Langmuir–Hinshelwood step N2H4* + Br* → NH2NH* + HBr* on the (110) surface of Mo precovered with 5.3 Br per nm², 1.12 nm² cell / rev-vdW-DF2 (remark: this method missed its lab check on clean surfaces' barriers; the layer rearranges into a higher form than its reference, and a lower one may exist; a lower minimum lies just before the saddle) / reaction barrier referenced to the separately adsorbed reactants: 1.76 eV
the reaction Ru(CH2CHCH2)* + O* → Ru* + CH2CHCH2O* on Ru(0001) / r²SCAN+rVV10//rev-vdW-DF2 (remark: the same calculation in rev-vdW-DF2 missed its lab check; the saddle is only one stage's, and another may be higher; DFT didn't follow the whole path) / reaction barrier referenced to the separately adsorbed reactants: 2.22 eV
reaction Rh(acac)(CO)2* + O* → Rh(CH3C(O)CHC(CH2)O)(CO)2* + OH* on Rh(111) precovered with 5.1 O per nm², 1.57 nm² cell, acac: acetylacetonate / RPBE//rev-vdW-DF2 / reaction barrier referenced to the separately adsorbed reactants: 1.24 eV